At the r2SCAN level, WSb4 [C2/c] shows a mean distance from the Sb site to its 4 nearest neighbours of 2.822 Å.